Simulation summary

compound & symmetry & method & frequency of the lowest Γ-point optical mode (negative values denote imaginary frequencies) [cm^-1] \\
\hline
Pb4SeTe3 & Cmmm & PBEsol & 18.30 \\